DFT results

| Crystal | Symmetry | Theory | Remark | Energy of mixing from CsPbBr3 and RbPbBr3 in the Pm-3m structure [meV/atom] |
|---|---|---|---|---|
| Cs3RbPb4Br12 | Im-3m | DFT-r2SCAN | doubtful: the cell and its end members may not have kept one structure | -0.023 |